According to PBEsol on HSE06 geometries, a F–Zr defect pair (FO–ZrHf) in baddeleyite-type hafnium oxide (q = 0, S = 1/2, 3-fold coordinated O site with a mean Hf–O distance of 2.08 Å, approximate C1 symmetry) has a combined contribution of all fluorine atoms to the net spin magnetisation of 0.04 electrons, a combined contribution of all hafnium atoms to the net spin magnetisation of 0.27 electrons, a combined contribution of all oxygen atoms to the net spin magnetisation of 0.29 electrons and a combined contribution of all zirconium atoms to the net spin magnetisation of 0.40 electrons.

At the PBEsol on HSE06 geometries level, interstitial F next to interstitial O in zinc-blende SiGe (F-43m) (an ordered alloy, charge 0, spin 1/2, about Cs symmetry) (remark: this charge is never the stable one; sensitive to the k-mesh) shows a combined contribution of all fluorine atoms to the net spin magnetisation of 0.01 electrons, a combined contribution of all germanium atoms to the net spin magnetisation of 0.56 electrons, a combined contribution of all oxygen atoms to the net spin magnetisation of 0.03 electrons and a combined contribution of all silicon atoms to the net spin magnetisation of 0.40 electrons.

According to HSE, a F–F defect pair (FO–FO) in hafnon (hafnium silicate) (charge state +1, total spin 1/2, approximate point group C2) (remark: this charge is never the stable one) has a combined contribution of all fluorine atoms to the net spin magnetisation of 0.22 electrons, a combined contribution of all hafnium atoms to the net spin magnetisation of 0.01 electrons, a combined contribution of all oxygen atoms to the net spin magnetisation of 0.19 electrons and a combined contribution of all silicon atoms to the net spin magnetisation of 0.57 electrons.